Task: estimate the LC-ωPBE-D3(BJ)/SMD//B3LYP-D4 with no outer waters and a literature proton hydration energy result for the aqueous equilibrium [Bi(C2H3N3)(H2O)7]³⁺ ⇌ [Bi(C2H3N3)(OH)(H2O)4]²⁺ + 2 H2O + H⁺ (ligand, in any protonation state: 1,2,4-triazole) (remark: the same calculation in ωB97M-V/SMD missed its lab check; the method's mean absolute error on like measurements is 4.1 log units).
Answer: pK_a at 25 °C -1.3

Task: estimate the DLPNO-CCSD(T)/CBS//B3LYP-D4 plus ωB97M-V/SMD solvation with no outer waters and a literature proton hydration energy result for the reaction [ScCl(H$_{2}$O)$_{7}$]²⁺ ⇌ [ScCl(OH)(H$_{2}$O)$_{4}$]⁺ + 2 H$_{2}$O + H⁺ in aqueous solution (remark: the same calculation in ωB97M-V/SMD missed its lab check; the method's mean absolute error on like measurements is 4.4 log units).
Answer: pK_a at 25 °C -3.5

Task: estimate the PBE0-D3(BJ)/SMD//B3LYP-D4 with 12 explicit outer waters result for the aqueous equilibrium [Au(NH3)(H2O)3]³⁺ ⇌ [Au(NH3)(OH)(H2O)2]²⁺ + H⁺ (remark: the same calculation in ωB97M-V/SMD missed its lab check; the method's mean absolute error on like measurements is 2.2 log units).
Answer: pK_a at 25 °C -2.6

Task: estimate the ωB97M-V/C-PCM//B3LYP-D4 with no outer waters and a literature proton hydration energy result for the acid dissociation equilibrium [In(NH$_{3}$)(H$_{2}$O)$_{5}$]³⁺ ⇌ [In(NH$_{3}$)(OH)(H$_{2}$O)$_{4}$]²⁺ + H⁺ in water (remark: the same calculation in ωB97M-V/SMD missed its lab check).
Answer: pK_a at 25 °C -6.2

Q: What does r2SCAN-D4/SMD//B3LYP-D4 with 12 explicit outer waters give for the loss of H⁺ from [Ru(C$_{2}$H$_{3}$N$_{3}$)(H$_{2}$O)$_{5}$]²⁺ to form [Ru(C$_{2}$H$_{2}$N$_{3}$)(H$_{2}$O)$_{5}$]⁺ in aqueous solution (ligand, in any protonation state: 1,2,4-triazole) (remark: the same calculation in ωB97M-V/SMD missed its lab check; the method's mean absolute error on like measurements is 2.6 log units)?
A: The pK_a at 25 °C is 3.5.

Task: estimate the r2SCAN-D4/SMD//B3LYP-D4 with 12 explicit outer waters result for the acid dissociation [TeO(OH)$_{2}$(H$_{2}$O)$_{2}$] ⇌ [TeO$_{2}$(OH)(H$_{2}$O)]⁻ + H$_{2}$O + H⁺ in aqueous solution (remark: the same calculation in ωB97M-V/SMD missed its lab check; the method's mean absolute error on like measurements is 2.6 log units).
Answer: pK_a at 25 °C 4.1

Q: What does ωB97M-V/SMD//B3LYP-D4 with 12 explicit outer waters give for the aqueous equilibrium C2H4N3⁺ ⇌ C2H3N3 + H⁺ (ligand, in any protonation state: 1,2,3-triazole) (remark: the method's mean absolute error on like measurements is 1.1 log units)?
A: The pK_a at 25 °C is 0.3 and the standard reaction free energy ΔG° at 25 °C is 1.8 kJ mol⁻¹.

Q: What does LC-ωPBE-D3(BJ)/SMD//B3LYP-D4 with no outer waters and a literature proton hydration energy give for the aqueous acid–base equilibrium C$_{6}$H$_{14}$NO$_{4}$⁺ ⇌ H⁺ + C$_{6}$H$_{13}$NO$_{4}$ (ligand, in any protonation state: bicinate) (remark: the same calculation in ωB97M-V/SMD missed its lab check; the method's mean absolute error on like measurements is 3.8 log units)?
A: The pK_a at 25 °C is 1.6.

Task: estimate the LC-ωPBE-D3(BJ)/SMD//B3LYP-D4 with no outer waters and a literature proton hydration energy result for the protolytic equilibrium [MoO(OH)$_{3}$(H$_{2}$O)] ⇌ [MoO(OH)$_{4}$]⁻ + H⁺ in aqueous medium (remark: the same calculation in ωB97M-V/SMD missed its lab check; the method's mean absolute error on like measurements is 4.1 log units).
Answer: pK_a at 25 °C 4.2

Q: What does ωB97M-V/SMD//B3LYP-D4 with 12 explicit outer waters give for the loss of H⁺ from [Mo(OH)(H$_{2}$O)$_{5}$]²⁺ to form [Mo(OH)$_{2}$(H$_{2}$O)$_{4}$]⁺ in aqueous solution (remark: this method missed its lab check; the method's mean absolute error on like measurements is 1.6 log units)?
A: The pK_a at 25 °C is 5.2 and the standard reaction free energy ΔG° at 25 °C is 29.4 kJ mol⁻¹.

Task: estimate the r2SCAN-D4/SMD//B3LYP-D4 with no outer waters and a literature proton hydration energy result for the acid dissociation [BiCl(H2O)7]²⁺ ⇌ [BiCl(OH)(H2O)4]⁺ + 2 H2O + H⁺ in water (remark: the same calculation in ωB97M-V/SMD missed its lab check; the method's mean absolute error on like measurements is 4.0 log units).
Answer: pK_a at 25 °C 0.6

Task: estimate the ωB97M-V/C-PCM//B3LYP-D4 with no outer waters and a literature proton hydration energy result for the acid dissociation [ReO$_{3}$(OH)(H$_{2}$O)] ⇌ [ReO$_{4}$]⁻ + H$_{2}$O + H⁺ in aqueous solution (remark: the same calculation in ωB97M-V/SMD missed its lab check).
Answer: pK_a at 25 °C -11.4

Q: What does ωB97M-V/SMD//B3LYP-D4 with 12 explicit outer waters plus a DLPNO-CCSD(T) correction found without them give for the dissociation of HSO$_{4}$⁻ into H⁺ and SO$_{4}$²⁻ in water (ligand, in any protonation state: sulfate) (remark: the method's mean absolute error on like measurements is 1.0 log units)?
A: The pK_a at 25 °C is 3.5.

Task: estimate the DLPNO-CCSD(T)/CBS//B3LYP-D4 plus ωB97M-V/SMD solvation with no outer waters and a literature proton hydration energy result for CH$_{3}$N$_{5}$(aq) ⇌ H⁺(aq) + CH$_{2}$N$_{5}$⁻(aq) (ligand, in any protonation state: 5-aminotetrazolate) (remark: the same calculation in ωB97M-V/SMD missed its lab check; the method's mean absolute error on like measurements is 3.2 log units).
Answer: pK_a at 25 °C 8.0

Q: What does PBE0-D3(BJ)/SMD//B3LYP-D4 with 12 explicit outer waters give for the aqueous equilibrium [Ni(H3SiO4)(H2O)5]⁺ ⇌ [Ni(H3SiO4)(OH)(H2O)4] + H⁺ (ligand, in any protonation state: silicate) (remark: the same calculation in ωB97M-V/SMD missed its lab check; the method's mean absolute error on like measurements is 2.2 log units)?
A: The pK_a at 25 °C is 7.3.

Q: What does PBE0-D3(BJ)/SMD//B3LYP-D4 with 12 explicit outer waters give for the aqueous-phase conversion of [MoO$_{3}$(C$_{2}$H$_{3}$O$_{2}$)(H$_{2}$O)]⁻ to [MoO$_{3}$(C$_{2}$H$_{3}$O$_{2}$)(OH)]²⁻ with release of H⁺ (ligand, in any protonation state: acetate) (remark: the same calculation in ωB97M-V/SMD missed its lab check; the method's mean absolute error on like measurements is 2.2 log units; a species often fell apart among outer waters)?
A: The pK_a at 25 °C is 3.6.

Task: estimate the ωB97M-V/C-PCM//B3LYP-D4 with no outer waters and a literature proton hydration energy result for the acid dissociation [Si(C$_{6}$H$_{5}$O$_{2}$)$_{2}$(OH)$_{2}$] ⇌ [Si(C$_{6}$H$_{4}$O$_{2}$)$_{2}$(OH)]⁻ + H$_{2}$O + H⁺ in aqueous solution (ligand, in any protonation state: catecholate) (remark: the same calculation in ωB97M-V/SMD missed its lab check).
Answer: pK_a at 25 °C -4.0

Q: What does PBE0-D3(BJ)/SMD//B3LYP-D4 with no outer waters and a literature proton hydration energy give for the aqueous equilibrium C4H4O4 ⇌ C4H3O4⁻ + H⁺ (ligand, in any protonation state: maleate) (remark: the same calculation in ωB97M-V/SMD missed its lab check; the method's mean absolute error on like measurements is 3.8 log units)?
A: The pK_a at 25 °C is 4.5.

Q: What does LC-ωPBE-D3(BJ)/SMD//B3LYP-D4 with no outer waters and a literature proton hydration energy give for the acid dissociation equilibrium [In(NH$_{2}$OH)(H$_{2}$O)$_{5}$]³⁺ ⇌ [In(NH$_{2}$OH)(OH)(H$_{2}$O)$_{4}$]²⁺ + H⁺ in water (ligand, in any protonation state: hydroxylamine) (remark: the same calculation in ωB97M-V/SMD missed its lab check; the method's mean absolute error on like measurements is 4.1 log units)?
A: The pK_a at 25 °C is 0.3.

Q: What does r2SCAN-D4/SMD//B3LYP-D4 with no outer waters and a literature proton hydration energy give for the aqueous-phase conversion of [NbOCl$_{2}$(OH)$_{2}$(H$_{2}$O)]⁻ to [NbOCl$_{2}$(OH)$_{3}$]²⁻ with release of H⁺ (remark: the same calculation in ωB97M-V/SMD missed its lab check; the method's mean absolute error on like measurements is 4.0 log units)?
A: The pK_a at 25 °C is 6.9.

Q: What does ωB97M-V/C-PCM//B3LYP-D4 with no outer waters and a literature proton hydration energy give for the aqueous equilibrium [CoF3(H2O)2]⁻ ⇌ [CoF3(OH)]²⁻ + H2O + H⁺ (remark: the same calculation in ωB97M-V/SMD missed its lab check)?
A: The pK_a at 25 °C is 12.5.

Q: What does PBE0-D3(BJ)/SMD//B3LYP-D4 with no outer waters and a literature proton hydration energy give for the protolytic equilibrium [TiCl$_{3}$(OH)(H$_{2}$O)$_{2}$] ⇌ [TiOCl$_{3}$(H$_{2}$O)$_{2}$]⁻ + H⁺ in aqueous medium (remark: the same calculation in ωB97M-V/SMD missed its lab check; the method's mean absolute error on like measurements is 4.1 log units)?
A: The pK_a at 25 °C is -0.2.

Q: What does ωB97M-V/SMD//B3LYP-D4 with no outer waters and a literature proton hydration energy give for the loss of H⁺ from [Ru(C$_{5}$H$_{7}$O$_{2}$)(H$_{2}$O)$_{4}$]²⁺ to form [Ru(C$_{5}$H$_{7}$O$_{2}$)(OH)(H$_{2}$O)$_{3}$]⁺ in aqueous solution (ligand, in any protonation state: acetylacetonate) (remark: this method missed its lab check; the method's mean absolute error on like measurements is 4.1 log units)?
A: The pK_a at 25 °C is 0.1 and the standard reaction free energy ΔG° at 25 °C is 0.4 kJ mol⁻¹.

Q: What does DLPNO-CCSD(T)/CBS//B3LYP-D4 plus ωB97M-V/SMD solvation with no outer waters and a literature proton hydration energy give for the aqueous-phase conversion of [TeO(OH)$_{5}$]⁻ to [TeO$_{2}$(OH)$_{4}$]²⁻ with release of H⁺ (remark: the same calculation in ωB97M-V/SMD missed its lab check; the method's mean absolute error on like measurements is 4.4 log units)?
A: The pK_a at 25 °C is 16.2.